DFT results

PBE predicts that ScGa$_{2}$AlO$_{6}$ in R$\bar{3}$ (R$\bar{3}$ configuration, 100% heteroatomic pairs) has a volumetric mass density of 4.990 g/cm³, a mean nearest-neighbour distance of 1.944 Å, a lattice parameter a of 5.090 Å and a c-axis length of 27.35 Å.
PBEsol gives ScWC$_{2}$ in P6$_{3}$/mmc a volumetric mass density of 9.632 g/cm³, a mean nearest-neighbour distance of 2.193 Å, a lattice parameter a of 3.096 Å, a c-axis length of 10.50 Å and an average distance from the W site to its 6 nearest neighbors of 2.166 Å.
PBEsol predicts that Sr2FeVO6 in P4/mmm has a volumetric mass density of 5.687 g/cm³, a mean nearest-neighbour distance of 2.036 Å, a lattice parameter a of 3.806 Å and an average distance from the Sr site to its 12 nearest neighbors of 2.693 Å.
PBEsol predicts that Cd$_{8}$SSe$_{3}$Te$_{4}$ in C2/m has a volumetric mass density of 7.177 g/cm³, a mean nearest-neighbour distance of 2.833 Å, a lattice parameter a of 14.35 Å, a unit-cell edge length b of 8.129 Å, a c-axis length of 7.042 Å and an interaxial angle β in the conventional cell of 109.0 °.